A vacancy of Hf next to interstitial H in monoclinic HfO2 (P21/c) (charge -1, at a 3-fold site of O, C1 symmetry, atom: the defect's H, with 1 O as neighbours) was studied in r²SCAN (remark: the structure may be metastable in r2SCAN; the structure changed as it relaxed), where its Einstein frequency along the stiffest axis (all other atoms fixed) equals 3520 cm-1, its single-atom vibrational frequency along the axis of intermediate stiffness with all other atoms frozen equals 846 cm-1 and its Einstein-oscillator wavenumber ν̃_E for one atom vibrating along its axis of smallest force constant in an otherwise rigid lattice equals 656 cm-1.
Within r²SCAN, the complex formed by an O vacancy and a C dopant on a N site in sinoite (Si2N2O) (charge 0, C1 symmetry, atom: the defect's C, with 3 Si as neighbours) is found to have an Einstein frequency along the stiffest axis (all other atoms fixed) of 877 cm-1, a single-atom vibrational frequency along the axis of intermediate stiffness with all other atoms frozen of 867 cm-1 and an Einstein-oscillator wavenumber ν̃_E for one atom vibrating along its axis of smallest force constant in an otherwise rigid lattice of 418 cm-1.
Within HSE06 at r2SCAN's lattice, a F dopant on a C site in 4H-SiC (4H polytype, charge -1, Cs symmetry, atom: the defect's F, with 1 Si as neighbours) is found to have an Einstein frequency along the stiffest axis (all other atoms fixed) of 603 cm-1.
As on N's site next to interstitial H in wurtzite GaN (P63mc) (charge -1, Cs symmetry, atom: the defect's H, with 3 Ga as neighbours) was studied in r²SCAN, where its Einstein frequency along the stiffest axis (all other atoms fixed) equals 1858 cm-1, its single-atom vibrational frequency along the axis of intermediate stiffness with all other atoms frozen equals 1324 cm-1 and its Einstein-oscillator wavenumber ν̃_E for one atom vibrating along its axis of smallest force constant in an otherwise rigid lattice equals 1182 cm-1.
The complex formed by a C dopant on a Si site and an Al dopant on a Si site in α-quartz SiO2 (P3_221, no. 154) (charge -1, C1 symmetry, atom: the defect's C, with 4 O as neighbours) was studied in r²SCAN, where its Einstein frequency along the stiffest axis (all other atoms fixed) equals 1054 cm-1, its single-atom vibrational frequency along the axis of intermediate stiffness with all other atoms frozen equals 906 cm-1 and its Einstein-oscillator wavenumber ν̃_E for one atom vibrating along its axis of smallest force constant in an otherwise rigid lattice equals 856 cm-1.
F on O's site next to N on O's site in InGaZnO4 (P2/m) (Ga and Zn ordered in rows, charge 0, C1 symmetry, atom: the defect's N, with 2 Ga and 2 Zn as neighbours) was studied in r²SCAN, where its Einstein frequency along the stiffest axis (all other atoms fixed) equals 708 cm-1, its single-atom vibrational frequency along the axis of intermediate stiffness with all other atoms frozen equals 613 cm-1 and its Einstein-oscillator wavenumber ν̃_E for one atom vibrating along its axis of smallest force constant in an otherwise rigid lattice equals 505 cm-1.
Within r²SCAN, the complex formed by Na at an interstitial site and a B substitutional in diamond cubic Si (Fd-3m, no. 227) (charge 0, C3v symmetry, atom: the defect's Na, with 1 B and 9 Si as neighbours) is found to have an Einstein frequency along the stiffest axis (all other atoms fixed) of 342 cm-1, a single-atom vibrational frequency along the axis of intermediate stiffness with all other atoms frozen of 341 cm-1 and an Einstein-oscillator wavenumber ν̃_E for one atom vibrating along its axis of smallest force constant in an otherwise rigid lattice of 329 cm-1.
Within r²SCAN, the complex formed by H at an interstitial site and a P dopant on a Si site in tetragonal HfSiO4 (I4_1/amd, no. 141) (charge -2, C1 symmetry, atom: the defect's H, with 2 Si as neighbours) (remark: the structure may be metastable in r2SCAN) is found to have an Einstein frequency along the stiffest axis (all other atoms fixed) of 2031 cm-1, a single-atom vibrational frequency along the axis of intermediate stiffness with all other atoms frozen of 1365 cm-1 and an Einstein-oscillator wavenumber ν̃_E for one atom vibrating along its axis of smallest force constant in an otherwise rigid lattice of 1007 cm-1.